DFT results

[r2SCAN] c-Si, C_{Si}–N_{i} complex, charge +1, Cs symmetry, local vibrational mode: the 2nd highest of 5: vibrational frequency in the harmonic approximation = 756 cm-1, harmonic frequency calculated in the 64-atom host supercell with one k-point = 756 cm-1, ν̃_harm (¹⁴N → ¹⁵N at the defect's N) = 736 cm-1
[rev-vdW-DF2] α-cristobalite SiO2(101) with 4.9 single silanols per nm², band of the Si-O stretch of OH bonded to Si (mixed with the motion of the slab's own bonds; one mode per cell) at the reacting site before the step O-SiH2I* + H2O → O-SiH2(OH)* + HI (earlier: SiH2I2 binds at O-H and loses I as HI), 1.6 nm² cell (remark: such values missed their lab check in r2SCAN+rVV10): vibrational frequency in the harmonic approximation = 912 cm-1